Simulation summary

PBEsol gives AlMoNi6 (P-6m2, hexagonal) (at 2.5 GPa) a DOS near EF (about ±0.2 eV) of 0.681 states/eV per atom.
LDA predicts that SnSi3Ge4 (R3m) (-1.2% biaxial strain in the (10-10) plane) has a DOS near EF (about ±0.2 eV) of 0.070 states/eV per atom, a strain energy Es of 3.300 meV/atom and a mean in-plane stress σ∥ (positive = tensile) of -1.904 GPa.
PBEsol gives Ru3Co (Pmm2, orthorhombic) (on the lattice of Ru3Rh) a DOS near EF (about ±0.2 eV) of 1.081 states/eV per atom, an avg. Fermi velocity vF of 3.671 10⁵ m/s, a degree of spin polarisation around EF of 0.77 % and a largest single-site spin moment (m_max) of 0.677 μ_B.
WC gives Y4PTe3 (Pm-3m, cubic) (remark: doubtful) a DOS near EF (about ±0.2 eV) of 0.452 states/eV per atom.
PBE predicts that SrPtZn (Ima2, orthorhombic) (+1.6% biaxial strain in the (001) plane) has a DOS near EF (about ±0.2 eV) of 0.417 states/eV per atom, a strain energy Es of 3.328 meV/atom and a mean in-plane stress σ∥ (positive = tensile) of 1.644 GPa.
PW91 gives TiC (P6_3/mmc, hexagonal) a DOS near EF (about ±0.2 eV) of 0.121 states/eV per atom.
PBE gives rock-salt HfC a DOS near EF (about ±0.2 eV) of 0.140 states/eV per atom, an isotropically averaged Drude plasma energy of 3.550 eV and a direction-averaged ρλ of 27.28 10⁻¹⁶ Ω m².
r2SCAN gives ordered W0.5Mo0.5C (P6_3/mmc, hexagonal) a DOS near EF (about ±0.2 eV) of 0.267 states/eV per atom.
PBE gives Au5Bi (R32, rhombohedral) a DOS near EF (about ±0.2 eV) of 0.254 states/eV per atom.
PBE+SOC predicts that ordered Mg0.5Hg0.25Zn0.25O (P4mm, tetragonal) (+2.4% shear strain between [110] and [001]) (remark: doubtful) has a DOS near EF (about ±0.2 eV) of 0.032 states/eV per atom.
optB88-vdW predicts that Pt2Si3C3Sn2 (P3m1, trigonal) has a DOS near EF (about ±0.2 eV) of 0.288 states/eV per atom.
PBE gives AlAg (P4/mmm, tetragonal) a DOS near EF (about ±0.2 eV) of 0.390 states/eV per atom.